Calculated properties

(001)-(2×1) surface of Si, clean away from the reaction site, reaction AsH* → As* + H* (decomposition of an adsorbed fragment; the group's H moves to a surface Si atom that is three or more bonds from its site) bridging neighbouring atoms of two dimers in one row (Si and Si), slab model with a 2.36 nm² lateral cell by r2SCAN+rVV10 (remark: the reference surface relaxed to a lower form) -> H-Si distance at the transition state (a bond that the reaction forms) 1.81 Å, As-H distance at the transition state (a bond that the reaction breaks) 2.13 Å, lower bound on the transition state's imaginary frequency 856 cm-1
otherwise clean Si(001)-2×1, with one C atom just under the site, reaction SiH3* → SiH2* + H* (decomposition of an adsorbed fragment; the group's H moves to a surface Si atom that is three or more bonds from its site, and its Si atom bonds to a surface Si atom that is two bonds from its site) at the two atoms of one dimer (Si-SiH3 and Si-H), 2.36 nm² cell by r2SCAN+rVV10 -> H-Si distance at the transition state (a bond that the reaction forms) 1.77 Å, Si-Si distance at the transition state (a bond that the reaction forms) 3.10 Å, Si-H distance at the transition state (a bond that the reaction breaks) 1.86 Å, lower bound on the transition state's imaginary frequency 384 cm-1